The V$_\text{O}$–In$_\text{Hf}$ center in monoclinic hafnium oxide (O site surrounded by 3 Hf atoms averaging 2.08 Å away, m$_{tot}$(q = -1) = 0 μB, m$_{tot}$(q = -2) = 1 μB) was studied in DFT-r2SCAN (remark: one charge would lose its carrier to a band; the host also self-traps holes; such energies were too low in their lab check), where its vertical optical emission energy, defect to valence band, charge -2 before capture equals 3.80 eV.